Calculated properties

Formula & Symmetry & Functional & Remark & Harmonic average of the effective mass of holes over crystal directions [m_e] \\
\hline
cubic SrTiO3 & Pm-3m & OFR2 & doubtful & 1.140 \\